First-principles data

amorphous InGaZnO4 with 6.9 OH per nm², band of the bend of OH bonded to Ga (mixed with the bend of OH bonded to two Zn; the higher in wavenumber of 2 such; one mode per cell) at the reacting site after the step O-H* + AlMe3 → O-AlMe2* + CH4, 1.2 nm² cell | r²SCAN+rVV10 (remark: one small patch, and a learned potential made the glass; the product may have lower forms) | share of the named motion in the band 53 %
β-Si3N4(0001) with 6.0 NH2/nm² and 6.0 NH/nm², band of the bend of CH bonded to two C and Ru (mixed with the C-C stretch of CH2 bonded to two C; the 7th highest in wavenumber of 7 such; 3 modes per cell) at the reacting site after the step Ru(chd)(CO)3 → Ru(chd)(CO)2* + CO (chd = 1,3-cyclohexadiene), cell area 1.5 nm² | r²SCAN+rVV10 (remark: the product may have lower forms) | share of the named motion in the band 55 %
amorphous SiO2 with a surface OH density of 4.1 nm⁻², band of the antisymmetric deformation of CH3 bonded to C (mixed with the scissor of CH2 bonded to C and N; 3 modes per cell) at the reacting site after the step O-H* + (O)2Hf(NEtMe)2* → (O)3Hf(NEtMe)* + HNEtMe (earlier: Hf(NEtMe)4 binds at O-H and loses NEtMe as HNEtMe, then the grafted group loses NEtMe as HNEtMe to another O-H), cell area 1.5 nm² | r²SCAN+rVV10 (remark: one small patch, and a learned potential made the glass; the product may have lower forms) | share of the named motion in the band 54 %
hydroxylated (-111) surface of monoclinic HfO2 with 2.3 terminal OH/nm² and 2.3 bridging OH/nm², band of the bend of OH bonded to two Hf (the 3rd highest in wavenumber of 4 such; one mode per cell) at the reacting site after the step O-H* + SiH3(NSi2H6) → O-SiH3* + disilazane, cell area 1.3 nm² | r²SCAN+rVV10 (remark: the product may have lower forms) | share of the named motion in the band 77 %